Calculated properties

Crystal; Symmetry; Functional; Remark; ΔE_mix vs. Pmm2 Ag3Sb and Pmm2 In3Sb [meV atom⁻¹]
InAg2Sb; Pmm2; PET-OMAD-S (machine-learned potential); doubtful: the cell and its end members may not have kept one structure; 15.09